Within r2SCAN meta-GGA, Zn<sub>7</sub>PdBa<sub>2</sub> (space group P-4m2) is found to have a bandwidth of hyperbolic dispersion of 0.00 eV and a mean imaginary dielectric constant ε₂ due to interband transitions at wavelengths of 800 to 2500 nm of 45.

Ga<sub>7</sub>Pt<sub>4</sub>La<sub>3</sub> (space group C2/m) was studied in r2SCAN meta-GGA, where its bandwidth of hyperbolic dispersion equals 0.00 eV and its mean imaginary dielectric constant ε₂ due to interband transitions at wavelengths of 800 to 2500 nm equals 49.

Within r2SCAN meta-GGA, ordered BaAg<sub>3</sub>In<sub>0.5</sub>Al<sub>0.5</sub> (space group C2/m) is found to have a bandwidth of hyperbolic dispersion of 0.00 eV and a mean imaginary dielectric constant ε₂ due to interband transitions at wavelengths of 800 to 2500 nm of 40.

In<sub>7</sub>Pd<sub>5</sub>Sr (space group Imm2) was studied in r2SCAN meta-GGA, where its bandwidth of hyperbolic dispersion equals 0.00 eV and its mean imaginary dielectric constant ε₂ due to interband transitions at wavelengths of 800 to 2500 nm equals 52.

Within r2SCAN meta-GGA, AlGa<sub>2</sub>Zn<sub>6</sub> (space group P-1) is found to have a bandwidth of hyperbolic dispersion of 0.00 eV and a mean imaginary dielectric constant ε₂ due to interband transitions at wavelengths of 800 to 2500 nm of 60.

Al<sub>6</sub>Cu<sub>6</sub>Hf (space group Immm) was studied in r2SCAN meta-GGA, where its bandwidth of hyperbolic dispersion equals 0.00 eV and its mean imaginary dielectric constant ε₂ due to interband transitions at wavelengths of 800 to 2500 nm equals 35.

Zn<sub>2</sub>Au<sub>3</sub>Cu<sub>2</sub> (space group C2/m) was studied in r2SCAN meta-GGA, where its bandwidth of hyperbolic dispersion equals 0.00 eV and its mean imaginary dielectric constant ε₂ due to interband transitions at wavelengths of 800 to 2500 nm equals 32.

La2Ag4Al5 (space group Immm) was studied in r2SCAN meta-GGA, where its bandwidth of hyperbolic dispersion equals 0.00 eV and its mean imaginary dielectric constant ε₂ due to interband transitions at wavelengths of 800 to 2500 nm equals 40.